Simulation summary

At the transition-state theory on r²SCAN+rVV10 level, tricarbonyl(trimethylenemethane)ruthenium adsorbed on a full inhibitor layer of (dimethylamino)dimethyl(3,3,3-trifluoropropyl)silane (bound by SiMe2(C2H4CF3)(NMe2) + H* → SiC5H10F3* + C2H7N; 2.1 per nm²), less one molecule per cell, on amorphous SiO2 with 4.1 OH per nm² (1.45 nm² cell, gas at 10 Pa) (remark: not checked against measurements; one patch of a glass that a learned potential made; the slab has a lower form; with estimated vibrations) shows a log10 θ_mol,eq (fractional, non-reactive) at 250 °C of -8.1.

At the transition-state theory on optB88-vdW//r²SCAN+rVV10 level, (cyclopentadienyl)tris(dimethylamido)hafnium adsorbed on a full inhibitor layer of 1,2,4-triazole (bound by triazole + OH* → C2H2N3* + H2O; 4.2 per nm²), less one molecule per cell, on amorphous HfO2 with 6.7 OH per nm² (1.19 nm² cell, gas at 10 Pa) (remark: not checked against measurements; one patch of a glass that a learned potential made; with estimated vibrations) shows a log10 θ_mol,eq (fractional, non-reactive) at 250 °C of -4.4.

At the transition-state theory on optB88-vdW//r²SCAN+rVV10 level, H2 adsorbed on a full inhibitor layer of benzaldehyde (bound by benzaldehyde → C7H5O* + ½ H2; 2.5 per nm²) on Ru(0001) (clean surface) (in-plane cell area 1.57 nm², pressure of the gas 10 Pa) (remark: r2SCAN+rVV10 missed its lab check on layers' densities and losses; includes a rearrangement of the surface) shows a log10 θ_mol,eq (fractional, non-reactive) at 250 °C of -10.9.

At the transition-state theory on optB88-vdW//r²SCAN+rVV10 level, tetrakis(dimethylamido)zirconium adsorbed on a full inhibitor layer of aniline (bound by aniline → C6H6N* + ½ H2; 2.7 per nm²), less one molecule per cell, on bare W(110) (1.48 nm² cell, gas at 10 Pa) (remark: not checked against measurements; its electronic state is in doubt; with estimated vibrations) shows a log10 θ_mol,eq (fractional, non-reactive) at 250 °C of -5.0.

At the transition-state theory on rev-vdW-DF2//r²SCAN+rVV10 level, tricarbonyl(trimethylenemethane)ruthenium adsorbed on a full inhibitor layer of trichloro(propyl)silane (bound by Si(nPr)Cl3 → SiC3H7Cl2* + Cl*; 2.0 per nm²), less one molecule per cell, on Cu(111) (clean surface) (in-plane cell area 1.48 nm², pressure of the gas 10 Pa) (remark: not checked against measurements; with estimated vibrations) shows a log10 θ_mol,eq (fractional, non-reactive) at 250 °C of -8.4.

According to transition-state theory on rev-vdW-DF2//r²SCAN+rVV10, dicarbonyl(methylcyclopentadienyl)(nitrosyl)molybdenum adsorbed on a full inhibitor layer of aniline (bound by aniline → C6H6N* + ½ H2; 4.5 per nm²), less one molecule per cell, on clean TiN(100) (in-plane cell area 1.78 nm², pressure of the gas 10 Pa) (remark: not checked against measurements; its electronic state is in doubt; with estimated vibrations) has a log10 θ_mol,eq (fractional, non-reactive) at 250 °C of -8.5.

According to transition-state theory on rev-vdW-DF2//r²SCAN+rVV10, aniline adsorbed on distorted cubic TaN(100), bare (in-plane cell area 1.54 nm², pressure of the gas 10 Pa) (remark: not checked against measurements; a structure isn't fully relaxed; its electronic state is in doubt; the ideal slab's distortion is peculiar to this cell) has a log10 θ_mol,eq (fractional, non-reactive) at 250 °C of 0.0.